Simulation summary

At the r²SCAN level, a (111) film of CmPd₃ (t ≈ 7 Å, Hf replacing the outermost Cm atoms) shows a work function φ of 4.71 eV. At the r²SCAN level, a (010) film of ZnCo₂Hf₂ (film thickness ~10 Å, plane indexed on the ordered lattice, Fe replacing the outermost Co atoms) shows a net magnetic moment μ of 0.36 μB per atom. According to GGA-PBEsol, Zn substituting for Mn (site 3 of 4) in Mn in I-43m (1 in 29) (remark: doubtful: the cells may be in different spin or electronic states, so their differences needn't come from the stated change) has an average bond length at the dopant site (12 nearest neighbors) of 2.505 Å and an atomic volume change ΔΩ/Ω_0 of 0.986 %. At the r²SCAN level, the K₂N₂Cl (010) surface in C2/m (film thickness 10.5 Å) shows a computed energy gap of 0.00 eV.